Computed values

tetragonal YPdSn2 (P4/nmm)
functional: r2SCAN meta-GGA
formation energy: -0.71 eV per atom

CaAu4Pt2 (I4/mmm)
functional: PET-OMAD-S (machine-learned potential)
formation energy: -0.36 eV per atom

monoclinic LuCoF5 (C2/c)
functional: SOGGA
remark: doubtful: it includes the strain energy of another functional's geometry
formation energy: -2.92 eV per atom

trigonal AuPd2CuSn2 (P3m1)
functional: DFT (PBEsol)
formation energy: -0.29 eV per atom